Q: What does DFT-r2SCAN give for a (01-11)-oriented surface of rhombohedral TiTa3CoOs3Sb4 (space group R3m, No. 160) (non-spin-polarized) (remark: may be polar)?
A: The specific surface energy is 2.14 J/m^2.

Task: estimate the r2SCAN+rVV10 result for a (0001)-oriented surface of trigonal NaFeAlH6 (space group P312, No. 149) (different surface termination, without spin polarization) (remark: may be polar).
Answer: specific surface energy 0.95 J/m^2

Q: What does r2SCAN+D4 give for a (100)-oriented surface of monoclinic antimony telluroiodide (space group C2/m, No. 12)?
A: The specific surface energy is 0.23 J/m^2.

Q: What does DFT-r2SCAN give for the (210) surface of AlTiNbO6 (space group P42nm)?
A: The specific surface energy is 1.31 J/m^2.

Task: estimate the r2SCAN+rVV10 result for a (01-12)-oriented surface of rhombohedral tin monosulfide (space group R3m, No. 160).
Answer: specific surface energy 0.22 J/m^2

Q: What does r2SCAN+rVV10 give for a (31-2)-oriented surface of monoclinic KSbS2 (space group C2/c, No. 15)?
A: The specific surface energy is 0.29 J/m^2.

Q: What does r2SCAN+rVV10 give for a (110)-oriented surface of triclinic ordered ZnIn3.75Ga0.25ON4 (space group P1, No. 1)?
A: The specific surface energy is 1.49 J/m^2.

Q: What does DFT-r2SCAN give for a (001)-oriented surface of monoclinic GaNb3S6 (space group Cm, No. 8)?
A: The specific surface energy is 0.13 J/m^2.

Task: estimate the DFT-r2SCAN result for a (211)-oriented surface of tetragonal Al2GeSe (space group I-42d, No. 122).
Answer: specific surface energy 0.80 J/m^2

Task: estimate the r2SCAN+rVV10 result for a (101)-oriented surface of triclinic ordered K0.5Na0.5SbSe2 (space group P1, No. 1).
Answer: specific surface energy 0.27 J/m^2

Task: estimate the r2SCAN+rVV10 result for the (112) surface of Sr8BiSb3Se2 (space group C2) (remark: may be polar).
Answer: specific surface energy 0.68 J/m^2

Task: estimate the DFT-r2SCAN result for a (010)-oriented surface of orthorhombic Sc3SiSe2 (space group Immm, No. 71).
Answer: specific surface energy 0.86 J/m^2

Task: estimate the DFT-r2SCAN result for the (01-18) surface of CaGa3N3 (space group R3m) (remark: may be polar).
Answer: specific surface energy 1.42 J/m^2

Q: What does DFT-r2SCAN give for a (102)-oriented surface of tetragonal KBa3Zr2Nb2O12 (space group P-4m2, No. 115)?
A: The specific surface energy is 1.37 J/m^2.

Task: estimate the DFT-r2SCAN result for a (110)-oriented surface of orthorhombic Ga4Al2P4S3 (space group Imm2, No. 44).
Answer: specific surface energy 0.76 J/m^2

Q: What does r2SCAN+rVV10 give for a (11-21)-oriented surface of trigonal Nd2ScInO6 (space group P31m, No. 157) (remark: may be polar)?
A: The specific surface energy is 1.53 J/m^2.